Simulation summary

Within Boltzmann equation in PBEsol, chalcopyrite-type CuPN2 (temperature: 300) is found to have a mean lattice thermal conductivity in PBEsol at 300 K of 14.7 W/(m K).

CaThGa4 (P6/mmm, hexagonal) was studied in DFT (PBEsol), where its formation energy equals -0.58 eV per atom.

Within r2SCAN+rVV10, β-hafnium nitride bromide (remark: without LO-TO splitting) is found to have a highest zone-center phonon of 615 cm⁻¹.

Within HSE06 hybrid DFT, Lu2OH2I2 (R3m) is found to have a calculated least direct gap of 3.00 eV.

Within the Bethe-Salpeter equation (on r2SCAN's bands, from G0W0's gap), K2Al2As2O7 (P-3m1, trigonal) (gap: G0W0) is found to have a calculated photon energy of the first bright exciton (counted from G0W0's gap) of 5.90 eV.

Within r2SCAN meta-GGA, Sc3BC (R-3m, rhombohedral) is found to have a magnetic moment of 0.00 μB per atom.

Zn2GeO4 (zinc germanate) (I-42m, tetragonal) was studied in r2SCAN, for one domain at 0 K, where its size of the longitudinal piezoelectric coefficient d along c equals 0.0 pC/N.

Ti2AuN MAX phase was studied in DFT (PBEsol), where its phonon-limited resistivity at 300 K along the best direction equals 24.10 μΩ cm, its ratio of the highest to the lowest resistivity by direction equals 1.26, its phonon-limited resistivity at 77 K by Ziman's formula equals 2.15 μΩ cm, its rise of the phonon-limited resistivity with temperature at 300 K equals 0.442 % per K, its Drude lifetime of the electrons at 300 K equals 25.6 fs and its plasma energy in PBEsol equals 2.72 eV.